Simulation summary

monoclinic ZrO2 (space group P21/c) | r2SCAN+rVV10 (remark: doubtful: it includes the strain energy of another functional's geometry) | E − E_fluorite: -44.89 meV atom⁻¹
monoclinic HfO2 (space group P21/c) | revPBE (remark: doubtful: it includes the strain energy of another functional's geometry) | E − E_fluorite: -101.0 meV atom⁻¹